DFT results

Within r2SCAN meta-GGA, C5Si7 (space group No. 157) is found to have a volume of 11.7 Å³/atom.

Within CAM-B3LYP, O8Sr6Zr (space group No. 225) is found to have a calculated band gap of 8.37 eV.